First-principles data

bilayer of HfSSe (S-Hf-Se from the bottom) on HfSSe (Se-Hf-S from the bottom) in AcB AcB stacking, sites lettered from the bottom, anions in capitals
functional: optB86b-vdW
remark: not checked against measurements; sensitive to the choice of valence shells
energy relative to AcB CbA stacking: -24.81 meV per unit cell
interlayer separation measured between the facing planes of atoms: 2.961 Å

bilayer of PtSSe (S-Pt-Se from the bottom) on PtSSe (Se-Pt-S from the bottom) midway between AcB CbA and AcB AcB stacking, sites lettered from the bottom, anions in capitals
functional: rev-vdW-DF2
remark: not checked against measurements; sensitive to the choice of valence shells
energy relative to AcB CbA stacking: -0.85 meV per unit cell
interlayer separation measured between the facing planes of atoms: 2.882 Å